ordered ScSbS1.5Te1.5 in Cm, No. 8 / PBEsol / direction-averaged hole mass mh (harmonic mean): 0.258 mₑ
strontiofluorite (strontium fluoride), +1.6% biaxial strain in the (110) plane, other dimensions held / PBEsol (remark: doubtful) / direction-averaged hole mass mh (harmonic mean): 2.165 mₑ